[TPSS] Ba2SH2(10-11) surface [P-3m1, trigonal], d_slab = 10.2 Å: IP = 3.19 eV
[HSE06 hybrid DFT] In3P2As(010) surface [Cc, monoclinic], d_slab = 18.9 Å: IP = 5.45 eV
[r2SCAN+D3(BJ)] TiBr2 [C2/m, monoclinic], 2D sheet, 1L: IP = 4.59 eV
[MS-PBEl] SrAs2O6(10-11) surface [P63/mcm, hexagonal], d_slab = 7.9 Å: IP = 7.02 eV
[HSE06 hybrid DFT] Ba3Zn2P4(010) surface [C2/m, monoclinic], d_slab = 4.3 Å: IP = 2.58 eV
[r2SCAN meta-GGA] In5AlAs6 [P31m], (10-10) surface, 12.7 Å film: IP = 5.22 eV
[HSE06 hybrid DFT] Ga2AlAs3 [Cc], (010) surface, 3.5 Å film: IP = 5.87 eV
[HISS+SOC] ordered In0.4Al0.6P0.6As0.4(010) surface [Cm, monoclinic], d_slab = 6.1 Å: IP = 6.08 eV
[r2SCAN+D3(BJ)] AlCl3 [R-3, rhombohedral], 2D sheet, 1L: IP = 8.29 eV
[HSE06 hybrid DFT] ordered Mg0.25Zn0.75Te(11-20) surface [P3m1, trigonal], d_slab = 8.7 Å: IP = 6.03 eV
[vdW-DF3-opt2] KNa2VO4, (100)-oriented film, thickness: approx. 14 Å, indexing: ordered cell, substitution: Se for outermost O: IP = 6.22 eV
[r2SCAN meta-GGA] TiMnO4(100) surface [I-4m2, tetragonal], d_slab = 5.6 Å: IP = 6.35 eV
[DFT (PBEsol)] Li2O(100) surface [P42/mnm, tetragonal], d_slab = 10.7 Å: IP = 3.26 eV
[HSE06 hybrid DFT] SiP, Al atom occupying a Si lattice site (Al_Si) in a sheet, sublattice concentration 1/32 (remark: doubtful): IP = 6.34 eV
[HSE06 hybrid DFT] IrInO4(001) surface [P2/c, monoclinic], d_slab = 5.3 Å: IP = 6.60 eV
[DFT-LDA] BaMoO4(001) surface [P21/m, monoclinic], d_slab = 14.9 Å: IP = 6.00 eV
[BLYP] Ba2N2F [C2/c], (010) surface, 8.2 Å film: IP = 0.43 eV
[r2SCAN meta-GGA] HgZn2SSe2 [Imm2], (010) surface, 6.1 Å film: IP = 5.61 eV
[DFT-LDA] ordered Ga0.4Al0.6As0.8Sb0.2(010) surface [Imm2, orthorhombic], d_slab = 4.1 Å: IP = 5.06 eV
[mBEEF] BaAg2SnS2Se2(100) surface [C2, monoclinic], d_slab = 8.2 Å: IP = 5.54 eV
[HSE06 hybrid DFT] NiAs-type MgTe(11-20) surface [P63/mmc, hexagonal], d_slab = 6.3 Å: IP = 5.92 eV
[HSEsol] HgNO3I [Pnma, orthorhombic], 2D sheet, 2-layer-thick film: IP = 7.72 eV
[DFT (PBEsol)] Cs2Se(010) surface [Fdd2, orthorhombic], d_slab = 14.4 Å: IP = 2.64 eV
[DFT (PBEsol)] CsMgBr3 [P63/mmc], (10-10) surface, 19.6 Å film: IP = 5.80 eV
[DFT-LDA] CaMg5P4(11-20) surface [P-3m1, trigonal], d_slab = 4.2 Å: IP = 4.69 eV
[vdW-DF-cx] NaAg4Cl5 [I4/mmm], (100) surface, 7.7 Å film: IP = 5.44 eV
[r2SCAN meta-GGA] BaAg2SiSe2Te2(110) surface [Fmm2, orthorhombic], d_slab = 7.3 Å: IP = 5.28 eV
[HSE06 hybrid DFT] Cs2PdTe2(010) surface [Immm, orthorhombic], d_slab = 16.4 Å: IP = 4.21 eV
[r2SCAN+D3(BJ)-ATM] Na2ZnPH [P21/m], (010) surface, 9.9 Å film: IP = 4.18 eV
[DFT (PBEsol)] monoclinic NaNiO2(100) surface, d_slab = 5.0 Å: IP = 6.47 eV
[r2SCAN meta-GGA] Cd2SPo(110) surface [I-42d, tetragonal], d_slab = 8.9 Å: IP = 5.56 eV
[TM] SrAgBi [F-43m], (110) surface, 12.5 Å film: IP = 3.57 eV